With PBEsol ΔSCF on r2SCAN+rVV10 geometries, we obtain for a Cl atom (bonded to Ti; one of 2 alike) of intact adsorbed TiCl4 on (2×2)-O_fcc/Ir(111) at θ_O = 0.25 (coverage 0.98 per nm²) (remark: its lab check passed, but had no case like this) a Cl 2p3/2 core-level binding energy (CLBE, Fermi-level reference, aligned to one measured peak) of 197.66 eV.
Calculations on one CO molecule in porous OSG (SiCOH) network of composition Si₂₇C₁₈O₄₅H₅₄ with three Si atoms for every two methyl groups (at one cell's bottleneck, centred 3.02 Å from the nearest atom of the undisturbed glass, closest contact O to H 2.97 Å) with PBE0-D3(BJ) on r2SCAN+rVV10 geometries (remark: not checked against measurements; the glass is a bond-switching model; a lower path may be missing; the top is approximate, as no saddle converged) yield a permeation barrier (highest point on the lowest-barrier path through the glass, relative to the free gas) of -0.13 eV and an energy barrier for diffusion along the easiest path through the glass (highest point minus lowest-energy site) of 0.09 eV.
Calculations on the bond scission of adsorbed CH₂OH that gives CH₂* and OH* on the Si-terminated (110) surface of Mo₃Si with rev-vdW-DF2 (remark: not checked against measurements) yield a reaction energy for separately adsorbed reactants and products of -0.77 eV.
Calculations on a Zn atom (neighbours O at 1.97, 1.99, 2.04 and 2.11 Å; nearest metal In at 3.13 Å; 3.66 Å from the defect) at an O vacancy (charge +2; the missing O was bonded to 3 In; nearest metals In at 1.9 Å, In at 2.1 Å, In at 2.6 Å, Zn at 2.9 Å and Zn at 3.3 Å) in amorphous ternary oxide containing indium and zinc in a mole ratio of 1 to 1 with HSE06 on r2SCAN geometries (remark: such values missed their lab check; a learned potential made the glass) yield a ⁶⁷Zn NMR quadrupolar coupling parameter C_Q of 18.3 MHz and a ηQ of 0.82.
With r2SCAN+rVV10, we obtain for the reaction [C2H5O]* + Hf(NMe2)4 → NMe2* + [C2H5O]Hf(NMe2)3 (Hf(NMe2)4 = tetrakis(dimethylamido)hafnium) at a full inhibitor layer of ethanol (bound by EtOH + OH* → C2H5O* + H2O; 5.6 per nm²), less one molecule per cell, on Cu2O(100) with 5.6 bridging OH per nm² (a model of copper's native oxide) (1.43 nm² cell) (remark: not checked against measurements; from a constrained structure, not a true saddle) a saddle-point energy relative to the isolated reactants of 1.54 eV and an activation barrier from the adsorbed state of 2.22 eV.
With RPBE on rescaled r2SCAN geometries, we obtain for a freestanding 3.07-nm-thick (111)-oriented thin film of cubic CoSi₂ [No. 225] (30 atomic layers, both faces Si-terminated and cut 0.77 Å above the next Co layer, with 8.2 H atoms/nm² adsorbed in an ordered layer on the top face, 300 K, current along [1-21]) (remark: not checked against measurements) a Sharvin conductance per width GSh/W at a Fermi-level offset of -0.2 eV of 29.6 G₀/nm, a Sharvin conductance per width GSh/W at a Fermi-level offset of -0.1 eV of 28.2 G₀/nm, a Sharvin conductance per width GSh/W at a Fermi-level offset of +0.1 eV of 26.8 G₀/nm and a Sharvin conductance per width GSh/W at a Fermi-level offset of +0.2 eV of 25.5 G₀/nm.
Calculations on benzoic acid adsorbed on amorphous SiO₂ with a methylated surface, used as a model of SiOCH, having 2.8 Si-CH₃ and 1.4 OH per square nanometer (1.45 nm² cell, gas at 10 Pa) with transition-state theory on HSE06-D3(BJ)//r2SCAN+rVV10 (remark: not checked against measurements; one patch of a glass that a learned potential made; the slab may have a lower form) yield a log10(θ) at adsorption-desorption equilibrium for the intact molecule, 250 °C, reactions ignored of -5.7.
Calculations on ion-pair production in the gas phase (e + GeFBr₂ → GeFBr⁺ + Br⁻ + e) with r2SCAN-D4//ωB97X-D3(BJ) (remark: not checked against measurements) yield a thermodynamic threshold (T = 0 K) of 8.48 eV.